Q: What does r²SCAN give for Cu$_3$As$_2$O$_8$ in P$\bar{1}$, #2 (remark: not the ground state)?
A: The magnetic moment per atom is 0.23 μ_B/atom.

Task: estimate the GGA-PBEsol result for Gd$_2$Si$_2$O$_7$ in C2/m, #12.
Answer: magnetic moment per atom 1.27 μ_B/atom

Task: estimate the LDA result for TiFeIrZn in F$\bar{4}$3m, #216.
Answer: magnetic moment per atom 0.18 μ_B/atom

Task: estimate the HSE06 result for GdY3Ir6Ga2 in R3m.
Answer: magnetic moment per atom 0.59 μ_B/atom

Q: What does LAK give for CrFeF$_6$ in R$\bar{3}$, #148 (remark: not the ground state)?
A: The magnetic moment per atom is 1.00 μ_B/atom.

Q: What does HISS give for Co$_3$N in P6$_3$22, #182 (remark: doubtful: the cell isn't fully relaxed)?
A: The magnetic moment per atom is 1.57 μ_B/atom.

Q: What does PBEsol+SOC give for MnPdNi$_{10}$ in C2/m, #12?
A: The magnetic moment per atom is 0.82 μ_B/atom.

Task: estimate the TASK result for HfAl$_2$Mn$_3$ in P4/mmm, #123.
Answer: magnetic moment per atom 1.66 μ_B/atom

Q: What does r²SCAN give for CaCrMnP2 in I-4m2 (-3% biaxial strain in the (100) plane)?
A: The magnetic moment per atom is 0.84 μ_B/atom.

Task: estimate the GGA-PBEsol result for Pt$_2$NiGa in P4/mmm, #123 (+4.5% shear strain between [001] and [100]).
Answer: magnetic moment per atom 0.09 μ_B/atom

Q: What does r²SCAN give for PbSc2RuO6 in R3?
A: The magnetic moment per atom is 0.20 μ_B/atom.

Q: What does MS2 give for AlB2-type MnB2 in P6/mmm?
A: The magnetic moment per atom is 0.00 μ_B/atom.
As measured, it has a saturation moment per atom of 0.0833 μB (AlB2 type, bulk magnetic measurements).

Q: What does PBEsol+SOC give for VRuIr$_2$O$_8$ in Immm, #71?
A: The magnetic moment per atom is 0.06 μ_B/atom.

Q: What does r2SCAN+rVV10 give for CoCu$_7$ in Fmmm, #69?
A: The magnetic moment per atom is 0.00 μ_B/atom.

Q: What does PBEsol+SOC give for Mn$_2$Fe$_2$PdNi in P2/m, #10?
A: The magnetic moment per atom is 2.22 μ_B/atom.

Q: What does r²SCAN give for CaFe$_2$I$_6$ in C2/m, #12?
A: The magnetic moment per atom is 0.89 μ_B/atom.

Q: What does HSE12s give for CoCu$_2$In$_2$ in P3m1, #156 (at 16 GPa) (remark: doubtful: the run may have ended in a false, metastable or unconverged electronic or spin state)?
A: The magnetic moment per atom is 0.42 μ_B/atom.

Q: What does GGA-PBEsol give for BaCo$_2$Sb$_2$ in Fmmm, #69?
A: The magnetic moment per atom is 0.36 μ_B/atom.

Task: estimate the HSE06 result for RhNi$_7$ in Fm$\bar{3}$m, #225.
Answer: magnetic moment per atom 0.95 μ_B/atom

Task: estimate the HSE06 result for MgFePt$_2$ in P4/mmm, #123 (remark: doubtful: the run may have ended in a false, metastable or unconverged electronic or spin state).
Answer: magnetic moment per atom 1.01 μ_B/atom

Task: estimate the GGA-PBEsol result for TbTlSe$_2$ in R$\bar{3}$m, #166.
Answer: magnetic moment per atom 1.50 μ_B/atom

Task: estimate the r2SCAN0 result for KGdTe$_2$ in R$\bar{3}$m, #166 (+1.6% uniaxial strain along [0001]).
Answer: magnetic moment per atom 1.75 μ_B/atom

Task: estimate the GGA-PBEsol result for Cs$_2$RuBrCl$_5$ in I4mm, #107.
Answer: magnetic moment per atom 0.22 μ_B/atom

Q: What does rVV10 give for FeC$_2$N$_2$S$_2$ in C2/m, #12 (-1.5% uniaxial strain along [100]) (remark: not the ground state)?
A: The magnetic moment per atom is 0.57 μ_B/atom.